First-principles data

RPBE//rev-vdW-DF2 gives adsorbed SiHI2 on tetragonal MoSi2(112) (Si termination, 5.6 I/nm² preadsorbed) (slab area 1.24 × 10⁻¹⁴ cm² per cell) (remark: the same calculation in rev-vdW-DF2 missed its lab check on clean surfaces; the surface itself rearranges; the layer rearranges into a higher form than its reference, and a lower one may exist; the search may have missed a lower arrangement of the layer) a reaction energy to form it from the gases HI, SiH4 and H2 of 0.38 eV.

RPBE//rev-vdW-DF2 predicts that HCOO on the (111) surface of rhodium precovered with 3.0 PF3 species per nm² (slab area 1.01 × 10⁻¹⁴ cm² per cell) (remark: the same calculation in rev-vdW-DF2 missed its lab check on clean surfaces) has a reaction energy to form it from the gases H2O, CH4 and H2 of 2.09 eV and an adsorption energy relative to that on the clean surface (positive = destabilized) of 0.08 eV.